DFT results

YSc3InN5 (Imm2) was studied in DFT (r2SCAN), where its hole eff. mass (directional harmonic avg.) equals 0.458 m_0 and its median optical excitation energy equals 5.348 eV.
BaP2HfO6 (R-3) was studied in DFT (PBEsol), where its hole eff. mass (directional harmonic avg.) equals 0.848 m_0, its G_VRH equals 37.32 GPa, its polycrystalline Young's modulus (Hill) equals 94.64 GPa, its C11 equals 132.9 GPa and its C12 equals 24.06 GPa.
Within HSE06+D3, SiP2O6F2 (P-3) (remark: doubtful) is found to have a hole eff. mass (directional harmonic avg.) of 2.574 m_0.
PbHg2S3 (Cc) was studied in DFT (r2SCAN), where its hole eff. mass (directional harmonic avg.) equals 0.978 m_0 and its median optical excitation energy equals 4.243 eV.
SnHg3S4 (P-43m) (+1% biaxial strain in the (001) plane) was studied in r2SCAN+SOC (remark: doubtful), where its hole eff. mass (directional harmonic avg.) equals 0.993 m_0.
YAsO4 (P2_1/c) was studied in TASK, where its hole eff. mass (directional harmonic avg.) equals 1.389 m_0.
Within DFT (r2SCAN), BaAg2SiS3Se (Cmm2) is found to have a hole eff. mass (directional harmonic avg.) of 0.510 m_0.
Within TPSS, NaLiHfF6 (P312) (remark: doubtful) is found to have a hole eff. mass (directional harmonic avg.) of 2.417 m_0.
BP (P6_3/mmc) ((0001) biaxial strain, ε = +0.75%) was studied in GFN1-xTB (tight binding) (remark: doubtful), where its hole eff. mass (directional harmonic avg.) equals 0.521 m_0.
Within DFT (PBEsol), Ca2Al3GaTe8 (C2) (remark: doubtful: it relaxed to a cell whose proportions differ from the given one's by over 8%) is found to have a hole eff. mass (directional harmonic avg.) of 1.091 m_0.
Within BLYP, Na3Ba3Sb2Bi (P-62m) (strained +3.6% in shear between [11-20] and [0001]) is found to have a hole eff. mass (directional harmonic avg.) of 0.250 m_0, an energy relative to the unstrained structure of 2.805 meV/atom and a shear stress of 0.652 GPa.
Within LAK, powellite (CaMoO4) ((100) biaxial strain, ε = +1.6%) is found to have a hole eff. mass (directional harmonic avg.) of 2.172 m_0, an energy relative to the unstrained structure of 3.202 meV/atom and a mean in-plane normal stress in the tension-positive convention of 2.349 GPa.